Simulation summary

We ran LDA on Se7O6F30 (No. 148) (remark: doubtful) and found that its hole conductivity effective mass (directional harmonic mean) is 9.001 m0.